Computed values

Within ωB97M-V//ωB97X-D3(BJ), the gas-phase dissociation Ta(NtBu)(NH2)⁺ → Ta(NH2)⁺ + NtBu (remark: not checked against measurements; a ground state's spin is unsure) is found to have a 0 K dissociation energy of 6.34 eV. An O atom (bonded to S, and to Si of the surface) of intact adsorbed SOCl2 on p(2×2) asymmetric-dimer reconstruction of clean Si(100) (areal coverage of 0.85 per square nanometer) was studied in r²SCAN ΔSCF on r²SCAN+rVV10 geometries (remark: not checked against measurements; at best metastable, as a reacted form is lower; a bond of the surface opens; less sure, as electrons probably drifted into a level that the hole pulls down), where its O 1s CLS vs. S-bonded O in gas-phase SOCl2 equals -1.89 eV and its final-state relaxation contribution to the O 1s chemical shift from oxygen bonded to sulfur in the free SOCl2 molecule equals -2.45 eV. Within rev-vdW-DF2, *MoCl2 → *MoCl + *Cl on Mo(110) predosed with nitrogen to 7.1 atoms nm⁻² (1.12 nm² of surface per periodic cell) (remark: this method missed its lab check on clean surfaces' barriers; the saddle has no imaginary mode on a rigid slab; the layer rearranges into a higher form than its reference, and a lower one may exist) is found to have a transition-state energy relative to that on the clean surface, both referenced to the gas phase of 0.28 eV. WSi2 (I4/mmm, tetragonal) (C11b, tension ∥ [100] plus a constant hydrostatic stress σh = 2 GPa (tensile), other σij relaxed, σ and ε referenced to the state under σh alone) was studied in DFT (r2SCAN), where its ρv² of the slowest elastic wave at 10% elongation equals 113.6 GPa and its ρv² of the slowest elastic wave at 12.5% elongation equals 91.9 GPa. the reaction BH2OC(CF3)(CHC(CF3)(O))* → BHOC(CF3)(CHC(CF3)(O))* + H* on Rh(211) was studied in harmonic transition-state theory on rev-vdW-DF2 (remark: this method missed its lab check on barriers), where its log10 of the forward rate constant in s⁻¹ at 200 °C equals 11.6, its log10 of the forward rate constant in s⁻¹ at 300 °C equals 11.9, its log10 of the forward rate constant in s⁻¹ at 400 °C equals 12.2, its log10 of the reverse reaction rate per site in s⁻¹ at unit coverages and 300 °C equals 7.8 and its log10 of the reactive sticking probability at 300 °C equals 0.0. Within transition-state theory on r²SCAN+rVV10 with PBEsol's prefactor, a single Ru adatom at an A step (with a square microfacet), with Ta in every third site of its edge, of Ru(0001) (remark: this method missed its lab check on barriers; the program warned about an electronic state; the slab's magnetism may be an artefact; the added element's arrangement is assumed) is found to have a hopping rate per path for step descent at 25 °C of 1.5e-05 s⁻¹, a hopping rate per path for step descent at 100 °C of 0.046 s⁻¹, a hopping rate per path for step descent at 250 °C of 440 s⁻¹ and a hopping rate per path for step descent at 400 °C of 71000 s⁻¹. Ti on Cu's site at the intrinsic stacking fault on (111) in Cu (Fm-3m) was studied in DFT (r2SCAN) (remark: this method missed its lab check), where its change in fault energy per 1% of sites, estimated for a dilute random solid solution equals -1.0 mJ/m². The removal of one surface atom as Al(g) on S/Al(111) with 7.3 S atoms nm⁻² adsorbed on the originally clean surface (simulation cell with a 0.83 nm² cross-section parallel to the surface) was studied in rev-vdW-DF2//r²SCAN+rVV10 (remark: not checked against measurements; a rebuilt layer, which a real surface needn't reach; an upper bound), where its removal energy at the easiest site found, with any ligands taken from the surface equals 3.56 eV. Within ωB97M(2) with measured sublimation enthalpies and rev-vdW-DF2's formation energy of the solid, TiAl(s) formation via TiBr4(g) + 7/6 Al(CH3)3(g) → TiAl(s) + 1/6 AlBr3(g) + 7/2 CH3Br(g) (remark: the same calculation in ωB97M-V missed its lab check) is found to have a ΔH(298 K) of reaction of 3.80 eV. Within r²SCAN-D4//ωB97X-D3(BJ), the polar dissociation of an isolated InF(NH2) molecule to InF⁺ and NH2⁻ by electron impact (remark: not checked against measurements) is found to have a thermochemical threshold at 0 K of 10.23 eV. Within rev-vdW-DF2, SiBr surface species on a TaSi2(10-12) slab with silicon termination is found to have a shortest bond from adsorbate Si to surface Si of 2.40 Å, a shortest interfacial Si–Ta bond, adsorbate Si to surface Ta of 2.66 Å and a d(Si–Br) in the adsorbate of 2.25 Å. gaseous [GaF3]2 (name: gallium trifluoride dimer) was studied in ωB97M-V//ωB97X-D3(BJ), where its Ga 4s contribution to the orbital occupied by the extra electron in the rearranged anion equals 48 %, its F 2p contribution to the orbital occupied by the extra electron in the rearranged anion equals 24 %, its Ga 4p contribution to the orbital occupied by the extra electron in the rearranged anion equals 20 %, its share of the molecular orbital holding the rearranged anion's excess electron that falls outside the free atoms' occupied shells equals 7 % and its rms radius of the added electron's orbital after rearrangement of the anion equals 1.6 Å. In the lab, ZrC (Fm-3m) shows a formation enthalpy of -47.8 kcal/mol. ZrC (Fm-3m) was studied in RPBE on rescaled r²SCAN geometries, where its E_form equals -0.92 eV per atom. the aqueous equilibrium [Zr(C3H2O4)(OH)2(H2O)4] ⇌ [Zr(C3H2O4)(OH)3(H2O)]⁻ + 2 H2O + H⁺ (ligand, in any protonation state: malonate) was studied in PBE0-D3(BJ)/SMD//B3LYP-D4 with 12 explicit outer waters (remark: the same calculation in ωB97M-V/SMD missed its lab check; the method's mean absolute error on like measurements is 2.2 log units), where its acidity constant pK_a at 25 °C equals 1.4. The reaction O-H* + Hf(NMe2)4 → O-Hf(NMe2)3* + HNMe2 (Hf(NMe2)4 = tetrakis(dimethylamido)hafnium) at a full inhibitor layer of acetic acid (bound by AcOH + OH* → C2H3O2* + H2O; 0.7 per nm²) on methyl-functionalized amorphous SiO2 (model of SiOCH) with 2.8 Si-CH3/nm² and 1.4 OH/nm² (cell footprint 1.45 nm²) was studied in rev-vdW-DF2//r²SCAN+rVV10 (remark: not checked against measurements; one patch of a glass that a learned potential made; the slab may have a lower form; the top may be a constrained point on the way into the layer), where its ETS − E(separated reactants) equals -0.21 eV. Within hybrid DFT (HSE06), a hydrogen interstitial in ferroelectric LiTaO3 is found to have a nearest-neighbour H–O distance, charge state +1 of 0.98 Å and a nearest-neighbour H–Ta distance, charge state -1 of 1.71 Å. wurtzite Al0.75Sc0.25N alloyed with Zn and Ti at 8.33% and 8.33% of the cation sites, respectively (zero external stress, random alloy modelled by one Al28Sc12Ti4Zn4N48 SQS) was studied in DFT (LDA) (remark: not checked against measurements), where its a-axis length equals 3.237 Å and its lattice constant c equals 4.930 Å. Within r²SCAN+rVV10, the reaction Mg-O + H2O → Mg-OH + H-O of one molecule with one Mg-O bond in MgSiO3 with an amorphous structure (at one 2.35 Å bond picked as typical, with the attacked Mg bonded to 6 O, and the leaving O to 1 Si and 3 Mg at angles of 79°, 113° and 126° to the bond, in the product) (remark: a learned potential made the glass; other bonds change too; the molecule falls apart with no barrier) is found to have a q_Bader(attacked Mg) of 1.69 e, a Bader charge on the leaving O atom of -1.53 e, a QTAIM charge of the molecule's O atom of -1.39 e and a net Bader charge on the transferring H of 0.63 e. Within B3LYP-D4/C-PCM with no outer waters, [Ce(C4H4O6)(H2O)6]²⁺(aq) (square antiprismatic, singlet, ligand bound by 1 alcohol O and 1 carboxyl O, protonated at alcohol O and carboxyl O; ligand, in any protonation state: L-tartrate) is found to have an O–H bond length for the most positively charged H of 0.971 Å, a ZPE of 619.5 kJ/mol and a coordination number of Ce of 8. Within r²SCAN+rVV10, octafluorocyclobutane adsorbed on bare W(110) (molecular adsorption, coverage 0.88 nm⁻²) is found to have an adsorbate charge state from Bader charge analysis (net charge, electron gain negative) of -0.11 e and a work function change upon adsorption of -0.25 eV. Within ωB97M-V//r²SCAN+rVV10, the reaction SiH4(g) + H* → SiH3* + H2(g) (exchange with a surface group; the molecule's Si atom gives one of its own H atoms to the leaving group, and takes the surface's) at a surface C atom at a step's edge on hydrogen-covered (0001) face of 4H-SiC with bilayer-high surface steps (cell cross-section 2.62 nm² parallel to the surface) (remark: not checked against measurements; a higher saddle may lie on the way; the saddle covers only a later part of the step) is found to have a ΔE‡ (from the adsorbed state) of 3.51 eV, a saddle-point energy relative to the separated reactants of 3.25 eV, a backward barrier from the adsorbed products of 2.96 eV and a ΔE‡_overall, largest rise from any state to a subsequent one, desorption step included of 3.51 eV. Within r²SCAN+rVV10//rev-vdW-DF2, the loss of one Cl atom from adsorbed SiCl(CH3)2 to the Ir(111) surface, leaving Si(CH3)2* and Cl* (remark: the same calculation in rev-vdW-DF2 missed its lab check) is found to have a reaction barrier measured from the adsorbed reactant of 0.43 eV. Within DFT (r2SCAN), a Zn atom (bonded to 4 O; 3.59 Å from the defect) at an O vacancy (charge 0; the missing O was bonded to 3 In and 1 Zn; nearest metals Zn at 1.7 Å, In at 2.1 Å, In at 2.1 Å, In at 2.6 Å and In at 3.5 Å) in amorphous In-Ga-Zn oxide (In:Ga:Zn = 2:1:1) (remark: such values missed their lab check; a learned potential made the glass) is found to have a ⁶⁷Zn quadrupole coupling C_Q (eQV_zz/h) of 25.4 MHz and a quadrupole asymmetry parameter η of 0.88. Within optB88-vdW//rev-vdW-DF2, the bond-breaking step that turns adsorbed Al(CH2CHCH2)Cl2 into adsorbed Al(CH2CHCH2)Cl plus chlorine adatom on Al/Rh-terminated RhAl(110) (remark: the same calculation in rev-vdW-DF2 missed its lab check) is found to have a reaction barrier measured from the adsorbed reactant of 0.13 eV and an apparent activation barrier, referenced to the gas-phase reactant of -2.35 eV. Mo on Hf's site in monoclinic HfO2 (P21/c) (charge 0, spin 1, about C1 symmetry, nucleus: Mo with 7 O at 2.01 to 2.19 Å, part of the defect and with the most spin) was studied in DD-PBE0 on HSE06 geometries, where its spin density integrated over the atom's Voronoi cell equals 1.626 electrons. the gas-phase dissociative electron attachment e⁻ + OsMe3 → OsMe2⁻ + CH3 was studied in r²SCAN-D4//ωB97X-D3(BJ) (remark: not checked against measurements), where its thermochemical threshold at 0 K equals 1.73 eV. A C atom (bonded to O and Co, and to 2 Ru and Al of the surface; one of 3 alike) of intact adsorbed dicobalt hexacarbonyl tert-butylacetylene on bare RuAl(110) (coverage 1.00 per nm²) was studied in PBEsol ΔSCF on r²SCAN+rVV10 geometries (remark: not checked against measurements; at best metastable, as a reacted form is lower), where its core-level C 1s binding-energy shift (relative to C bonded to O and Co in gaseous CCTBA, after adding the adsorbate-free surface's work function) equals -2.86 eV. Within RPBE//rev-vdW-DF2, SiH2I2_ad on the Si termination of tetragonal MoSi2(112) already bearing O adatoms at an areal density of 12.1 nm⁻² (1.24 nm² of surface per periodic cell) (remark: the same calculation in rev-vdW-DF2 missed its lab check on clean surfaces; the surface itself rearranges; the layer has a lower arrangement that the search missed; may include a further rebuilding of the surface; it binds differently on the clean surface) is found to have a ΔE_ads relative to the clean surface (positive = weaker adsorption) of 0.05 eV. Within ωB97M(2)//PBE0-D3(BJ), the gas-phase reaction CuCl(vtms) → CuCl + SiMe3(vinyl) (vtms: vinyltrimethylsilane) (remark: this method missed its lab check) is found to have a DH_298 (bond dissociation enthalpy) of 200.5 kJ/mol. Within DFT (r2SCAN), an O atom (bonded to 3 In and 1 Zn; 3.55 Å from the defect) at interstitial H (charge -1; as a hydroxyl; nearest metals Zn at 2.3 Å, In at 2.5 Å, In at 2.8 Å, Zn at 2.8 Å and Ga at 3.1 Å) in amorphous In-Ga-Zn-O (In:Ga:Zn = 1:1:2) (remark: such values missed their lab check; a learned potential made the glass; it may ionize in a larger cell; metals trap two of the electrons, and in HSE06 such forms are almost never as stable as charge +1; includes a lasting rearrangement of the glass) is found to have a NQCC C_Q for ¹⁷O of 2.78 MHz and a quadrupole asymmetry parameter η of 0.58. the Langmuir–Hinshelwood reaction between Al(CH3CH(CH2)CH3)2* and IrCl(CO)3* yielding Al(CH3CH(CH2)CH3)2Cl* and Ir(CO)3* on the Al/Ir-terminated IrAl(110) slab was studied in harmonic transition-state theory on optB88-vdW//rev-vdW-DF2 (remark: the same calculation in rev-vdW-DF2 missed its lab check on barriers; only an estimate, as no saddle converged), where its log10 of the forward rate constant in site⁻¹ s⁻¹ at 200 °C and unit coverages equals 13.0, its log10 of the forward rate constant in site⁻¹ s⁻¹ at 300 °C and unit coverages equals 13.1 and its log10 of the forward rate constant in site⁻¹ s⁻¹ at 400 °C and unit coverages equals 13.1. Within transition-state theory on PBE0-D3(BJ), the gas-phase reaction ZnH(OSiMe3) → Zn + SiMe3(OH) (remark: not checked against measurements) is found to have a log10 of the high-pressure-limit rate constant in s⁻¹ at 200 °C of -16.8, a log10 of the high-pressure-limit rate constant in s⁻¹ at 300 °C of -11.5 and a log10 of the high-pressure-limit rate constant in s⁻¹ at 400 °C of -7.7.